DFT-r2SCAN run on W6VTa4Hf2 (Cm, no. 8) finished: ΔE_f = -0.07 eV atom⁻¹
DFT-r2SCAN run on LaNiB (P63/mmc) finished: ΔE_f = -0.22 eV atom⁻¹
DFT-r2SCAN run on ZrInMgN3 (P2_1, no. 4) finished: ΔE_f = -1.01 eV atom⁻¹
DFT-r2SCAN run on Sn3In2Si2 (P1, no. 1) finished: ΔE_f = 0.07 eV atom⁻¹
DFT-HSE06 run on K2Na2Tc2O3(PO4)2 (R32) finished: ΔE_f = -2.05 eV atom⁻¹
DFT-r2SCAN run on MgGa2O2 (P21/m) finished: ΔE_f = -1.84 eV atom⁻¹
DFT-r2SCAN run on V2FeH6 (I4/mmm) finished: ΔE_f = -0.13 eV atom⁻¹
DFT-r2SCAN run on Tm2S3 (P6_3/mcm, no. 193) finished: ΔE_f = -2.29 eV atom⁻¹
DFT-r2SCAN run on Co3CaO6 (Cmcm, no. 63) finished: ΔE_f = -1.74 eV atom⁻¹
DFT-r2SCAN run on AgCuC (P3, no. 143) finished: ΔE_f = 0.06 eV atom⁻¹
r²SCAN+U run on MnSrSiO5 (Pnma, no. 62) finished: ΔE_f = -2.72 eV atom⁻¹
DFT-r2SCAN run on MgLiGe3N5 (P2_1, no. 4), no spin finished: ΔE_f = -0.56 eV atom⁻¹